We ran r2SCAN ΔSCF on r2SCAN+rVV10 geometries on a surface O atom (bonded to Si, and to Zr of the adsorbate; 0.3 Å below the adsorbate-free surface's top heavy atom) beside reacted Zr(NMe2)4 (turned into C8H26N4Zr (with H2 from the slab, on O)) on α-cristobalite SiO2(101) with 4.9 single silanols per nm² (coverage 0.61 per nm²) (remark: its lab check passed, but had no case like this; other products may be lower) and found that its binding energy E_b of the oxygen 1s level with respect to the vacuum level of the surface without adsorbates (calibrated to one measured line) is 536.31 eV, its O 1s binding energy shift relative to the substrate peak is -1.66 eV, its initial-state component of the O 1s binding energy shift with respect to the substrate line is -0.82 eV and its core-hole screening contribution to the O 1s BE shift relative to the substrate signal is -0.84 eV.

When bare monoclinic ZrO2(001) is calculated with r2SCAN ΔSCF on r2SCAN+rVV10 geometries (remark: its lab check passed, but had no case like this; the surface is metastable, as it has a lower form), the O 1s core ionization energy at an interior site around 5 Å deep (from the vacuum level, calibrated to one experimental peak) is 535.68 eV.